| Formula | Space group | System | Functional | Remark | Result |
|---|---|---|---|---|---|
| low-density non-crystalline InGaZnO4 (mass density 4.75 g/cm³) | - | Ga atom (neighbours O at 1.81, 1.83 and 1.91 Å; H at 1.64 Å; nearest metal In at 3.14 Å; 1.64 Å from the defect) at an O vacancy holding two H (charge +2; as one H on metal and a hydroxyl; the missing O was bonded to 2 In and 1 Ga; nearest metals Ga at 1.7 Å, In at 2.0 Å, In at 2.4 Å, Ga at 3.3 Å and Zn at 3.8 Å) | HSE06 on r²SCAN geometries | such values missed their lab check; a learned potential made the glass | ⁷¹Ga NMR quadrupolar coupling parameter C_Q 21.6 MHz; η (EFG) 0.54 |
| a-In–Ga–Zn–O with cation ratio In:Ga:Zn = 4:1:1 | - | O atom (neighbours Ga at 1.79 Å (which has 4 O), In at 2.08 Å (5 O), In at 2.17 Å (6 O); 2.7 Å from the defect) at an O vacancy holding one H (charge +1; as H on metal; the missing O was bonded to 2 In and 1 Ga; nearest metals In at 2.0 Å, In at 2.2 Å, Ga at 2.9 Å, In at 3.3 Å and In at 3.9 Å) | r2SCAN | not checked against measurements; a learned potential made the glass; includes a lasting rearrangement of the glass; without the cell's charged background, about 0.2 eV higher per unit of positive charge; with the core hole its sign may differ | initial-state chemical shift of the O 1s binding energy from its mean in the defect-free film 0.20 eV; initial-state chemical shift of the O 1s XPS binding energy from the same atom's defect-free value 0.48 eV |
| the reaction SiFI* → SiF* + I* on Si/Ti-terminated C54-TiSi2(131) (axes a < b < c) | - | - | harmonic transition-state theory on rev-vdW-DF2 | this method missed its lab check on barriers; no saddle was found on the path | log10(k_f/s⁻¹) at 200 °C 12.3; log10(k_f/s⁻¹) at 300 °C 12.5; log10(k_f/s⁻¹) at 400 °C 12.7; log10 of the reverse rate constant in s⁻¹ at 300 °C, per site at unit coverages 10.0 |
| fcc Ir(111) coated with a thin Ta film made by melt-and-quench | - | layer of 26 atoms per nm², mean of 2 samples, 102 Å² surface cell | r2SCAN | a learned potential made the layer | mean length of the Ir–Ta bonds joining the added atoms to the substrate 2.85 Å |
| an extra Rh atom in amorphous Ti42C17N41 | - | relaxed from the largest voids, mean over sites | r2SCAN | this method missed its lab check; a learned potential made the glass; single hops understate the barrier to diffusion | smallest single-jump activation barrier 1.09 eV; insertion energy at the transition state of the easiest hop, with respect to bulk Rh 1.34 eV |
| a-In–Ga–Zn–O with cation ratio In:Ga:Zn = 1:3:6 | - | O atom (neighbours Ga at 1.86 Å (which has 4 O), Zn at 1.96 Å (4 O), In at 2.15 Å (6 O); 2.49 Å from the defect) at an O vacancy (charge +2; the missing O was bonded to 1 Ga and 3 Zn; nearest metals Zn at 2.1 Å, Ga at 2.3 Å, Zn at 2.5 Å, Zn at 2.6 Å and Zn at 3.1 Å) | LAK ΔSCF on r²SCAN geometries | not checked against measurements; a learned potential made the glass; includes a lasting rearrangement of the glass; without the cell's charged background, about 0.2 eV higher per unit of positive charge | ΔBE(O 1s) relative to the O mean in the defect-free film -0.46 eV |
| OH-terminated amorphous SiO2 (4.1 OH/nm²) | - | reaction O-H* + O-SiPh(OMe)2* → (O)2SiPh(OMe)* + MeOH (later ligand exchange; following O-H* + SiPh(OMe)3 → O-SiPh(OMe)2* + MeOH; the grafted Si is bonded to one O of the surface), 1.45 nm² cell | ωB97M-V//r²SCAN+rVV10 | r2SCAN+rVV10 missed its lab check on barriers; a lower path may exist; may be largely strain; one patch of a glass that a learned potential made | activation barrier 1.88 eV; energy barrier of the reverse surface reaction, from adsorbed products 0.88 eV |
| MgF2 (bulk) | P42/mnm | etch reaction MgF2(s) + CO(g) → MgF2(CO)(g) | ωB97M-V//r²SCAN+rVV10 | only r2SCAN+rVV10 has a lab check's verdict | energy of the overall reaction per atom removed 3.77 eV |
| a-In–Ga–Zn–O with cation ratio In:Ga:Zn = 1:4:1 | - | In atom (bonded to 5 O; 3.39 Å from the defect) at an O vacancy holding one H (charge -1; as H on metal; the missing O was bonded to 1 In and 2 Ga; nearest metals Ga at 1.4 Å, In at 1.9 Å, Ga at 2.1 Å, In at 3.4 Å and Ga at 3.5 Å) | r2SCAN | not checked against measurements; a learned potential made the glass; metals trap two of the electrons, and in HSE06 such forms are almost never as stable as charge +1; without the cell's charged background, about 0.2 eV higher per unit of positive charge; with the core hole its sign may differ | initial-state chemical shift of the In 1s binding energy from its mean in the defect-free film 0.11 eV; initial-state chemical shift of the In 1s XPS binding energy from the same atom's defect-free value -0.25 eV |
| rutile TiO2 with 2 Al for Ti and 1 O vacancy in 8 formula units | - | one quasi-random cell, stress-free, space group Cm, the ideal rutile cell's axes a ≤ b, single domain at 0 K and fixed strain | r²SCAN+rVV10 with PBEsol's Born charges and ε∞ | this method missed its lab check; undoped rutile TiO2 comes out much too soft | large-signal permittivity along b over ±1 MV/cm 43.8; P_ind along b (E = 1 MV/cm, stiffer sense) 3.73 μC/cm²; charged energy density for a b-axis field of 1 MV/cm with the dielectrically stiffer polarity 1.86 J/cm³; change in polarization on applying 1 MV/cm along the softer of the ±b directions 3.85 μC/cm²; energy storage density at 1 MV/cm along b, in the softer direction 1.93 J/cm³ |
| Ru(0001)-(1×1)-H with H in all fcc hollows | - | Mo atom (in C8H25MoN4; bonded to 4 N, and to Ru of the surface) of reacted Mo(NMe2)4 (turned into C8H25MoN4 (with H from the slab, on Ru)), coverage 0.99 per nm² | r²SCAN ΔSCF on r²SCAN+rVV10 geometries | its lab check passed, but had no case like this; its calibration, in a metal, may not carry over; other products may be lower; less sure for a transition metal in a compound | Mo 3d5/2 core-level binding energy relative to E_F (calibrated against one experimental peak) 229.36 eV |
| In2O3 (Ia-3) doped with gallium to 9.5×10²⁰ cm⁻³ (3.12% of the indium sites) | - | periodic array of neutral dopants, site beside 6 O, at the undoped r2SCAN lattice, site symmetry -3, no spin-orbit coupling | TASK on r²SCAN geometries | the same calculation in HSE06 missed its lab check; another form is close in energy, and other methods may prefer it | calculated Δ(E_C − E_V) on doping for the host-like band edges -0.031 eV |
| the reaction H2O* + O* → 2 OH* on Al/Ir-terminated IrAl(110) | - | - | RPBE//rev-vdW-DF2 | - | activation barrier with respect to the separately adsorbed reactants 0.43 eV |
| H_i in amorphous Ga2O3 | - | 180-atom sample no. 3 | DD-PBE0 + transition-state theory with r²SCAN prefactors | a learned potential made the glass; the activation energy is too high, to judge by measurements | log10 D (cm²/s) at 100 °C, q = +1 -18.7; log10 D (cm²/s) at 200 °C, q = +1 -15.0; log10 D (cm²/s) at 300 °C, q = +1 -12.6; log10 D (cm²/s) at 400 °C, q = +1 -11.0 |
| proton bound to oxygen at the 180-degree domain wall on (010) in polar orthorhombic (Pca21) HfO2 | - | with the tetragonal pattern kept and the polar layers in register, charge +1, defect at (0.25, 0.75, 0.25) of the non-polar parent's cell, 3-fold O site, one defect per 53 Å² of wall | r²SCAN+rVV10 | not checked against measurements; the proton changes its anion as the wall passes; a lower form on the path isn't counted; uncorrected for its images' field, which can attract the wall | trapping energy of the defect at the domain wall, positive if attractive -0.009 eV |
| the aqueous conversion of [Bi(C3H4N2)(OH)(H2O)4]²⁺ (pentagonal pyramidal, singlet, ligand bound by 1 ring N, protonated at ring N) to [Bi(C3H4N2)(OH)(H2O)3]²⁺ (square pyramidal, singlet, ligand bound by 1 ring N, protonated at ring N) | - | balanced by liquid water; ligand, in any protonation state: pyrazole | PBE0-D3(BJ)/SMD//B3LYP-D4 with no outer waters | not checked against measurements | standard Gibbs energy change (ΔG°, 25 °C) -2.7 kJ mol⁻¹ |
| MoO2Br2 on O-precovered Mo(110) (10.7 O/nm²) | - | 1.12 nm² cell | RPBE//rev-vdW-DF2 | the same calculation in rev-vdW-DF2 missed its lab check on clean surfaces; the layer rearranges into a higher form than its reference, and a lower one may exist; it may split as it lands; the layer has a lower arrangement that the search missed | adsorption energy E_ads (negative = bound) -0.83 eV; shift in adsorption energy vs. the clean surface (positive if weaker) 2.47 eV |
| a-InGaO (In:Ga = 1:2) | - | O atom (neighbours Ga at 1.86 Å (which has 5 O), Ga at 1.90 Å (5 O), In at 2.12 Å (4 O); 3.18 Å from the defect) at an O vacancy (charge +1; the missing O was bonded to 1 In and 3 Ga; nearest metals In at 2.0 Å, Ga at 2.1 Å, Ga at 2.2 Å, Ga at 2.4 Å and Ga at 3.1 Å) | LAK on r²SCAN geometries | not checked against measurements; a learned potential made the glass; this form is never the stable one in HSE06 | isotropic hyperfine interaction constant of the ¹⁷O nucleus -88.0 MHz; smallest-magnitude principal value of the ¹⁷O hyperfine tensor -76.0 MHz; ¹⁷O hyperfine principal value (intermediate in magnitude) -77.0 MHz; principal ¹⁷O hyperfine coupling constant of largest magnitude -113 MHz |
| the Ca adatom on Ca/Si-terminated R-3m CaSi2(10-11) | - | ideal cut, lowest-energy termination | RPBE | the same calculation in r2SCAN missed its lab check on pure metals' adatoms; uses lower magnetic states in which it wasn't relaxed; this ideal face wouldn't be stable in equilibrium | migration barrier along [010] 0.99 eV; Q_∥ (E_f + E_m) for diffusion parallel to [010], stoichiometric crystal at 300 °C 1.46 eV |
| a-In–Ga–Zn–O with cation ratio In:Ga:Zn = 1:3:2 | - | Zn atom (bonded to 4 O at 1.95 to 2.15 Å), defect-free, quenched sample 7 | r2SCAN | such values missed their lab check; a learned potential made the glass | nuclear quadrupole coupling constant C_Q of ⁶⁷Zn 21.5 MHz; η (EFG) 0.89 |
| neutral Si atom interacting with a neutral Re atom in vacuum | - | lowest electronic state found, classical scattering by the repulsive part of the potential, by centre-of-mass energy | scalar-relativistic Hartree-Fock | not checked against measurements | σ_m at 100 eV 4.03 Å²; σ_m at 300 eV 2.45 Å²; σ_m at 1000 eV 1.27 Å²; σ_m at 3000 eV 0.643 Å² |
| CH3-terminated Si(111) (one CH3 per top-layer Si) | - | etch step (*Si)3Si(CH3) + HCl(g) → (*Si)2SiCl(CH3) + *SiH (HCl breaking the Si-Si back bond), 1.15 nm² cell | HSE06-D3(BJ)//r²SCAN+rVV10 | its k-points omit Γ, so the gap may be too wide | calculated pre-reaction bandgap of the thin slab with surface states 1.81 eV; slab HOMO energy vs. vacuum before the reaction step -4.37 eV; slab LUMO energy vs. vacuum before the reaction step -2.56 eV; calculated electronic gap of the thin slab model at the TS geometry, counting surface states 1.84 eV; calculated gap between the highest occupied and lowest unoccupied levels of the thin slab with adsorbed products, including surface states 1.88 eV |
| layer of Cl(ads) on Si-terminated hex-MoSi2(10-11) | - | 1.07 nm² cell | rev-vdW-DF2 | - | eΦ at an adsorbate coverage of 0.9 per nm² 4.94 eV; adsorbate Bader charge, averaged over the adlayer, at 0.9 adsorbates/nm² -0.69 e; eΦ at an adsorbate coverage of 3.7 per nm² 5.03 eV; adsorbate Bader charge, averaged over the adlayer, at 3.7 adsorbates/nm² -0.70 e |
| gas-phase reaction CoCl2(thf) → CoCl2 + THF | - | thf: tetrahydrofuran | PBE0-D3(BJ) | this method missed its lab check | bond strength as the dissociation enthalpy at T = 298 K 88.2 kJ mol⁻¹; entropy of reaction at 298 K and 1 bar 139 J/(mol K) |